Computed values

gas-phase protonolysis TS for GeCl2(NH2)2 + NH3 → GeCl(NH2)3 + HCl, singlet path; ωB97X-D3(BJ); r(Ge–Cl) for the bond being broken 3.38 Å; breaking-bond Ge-Cl MBO 0.12; r(H–N) for the bond being broken 1.41 Å; breaking-bond H-N MBO 0.30; interatomic distance R(Ge-N) of the incipient bond 1.87 Å; Mayer's bond order for the nascent germanium-nitrogen bond 0.94